DFT results

When Cu₃Pb (#139) is calculated with MS-B86bl (remark: doubtful: it includes the strain energy of another functional's geometry), the formation energy is 0.24 eV per atom.